First-principles data

| formula | symmetry | system | theory | directionally averaged hole effective mass (harmonic mean) [m₀] |
|---|---|---|---|---|
| SO₂ | Aea2, no. 41 | under 6 GPa | EV93 | 1.559 |